With r2SCAN+D4, we obtain for TaTeSe [P-3m1, No. 164] a density of 8.42 g cm⁻³, an energy relative to competing phases of 25 meV per atom and a DOS(EF) of 0.35 per eV per atom.